Simulation summary

rev-vdW-DF2 gives h-BN in P63/mmc (+3% uniaxial strain along [0001]) a calculated electronic band gap of 3.64 eV. In experiments on unstrained BN (h-BN, P63/mmc), the band gap is 6.1 eV.

GW (G0W0 from PBE) gives cubic perovskite CsCdF₃ a calculated electronic band gap of 5.90 eV.